Computed values

Compound  System  Theory  Remark  Shortest Mo-Mo bond distance [Å]  d_max(Mo–Mo) [Å]  Surface–adsorbate Mo–C bond length [Å]
clean (110) surface of molybdenum  surface Mo atom (bonded to 10 Mo, and to C of the adsorbate; level with the adsorbate-free surface's top heavy atom; one of 2 alike) beside intact adsorbed RuCp2, adsorption density 0.89 nm⁻²  r²SCAN+rVV10  partly dissociated, with a bond stretched by over 18%  2.67  3.14  2.66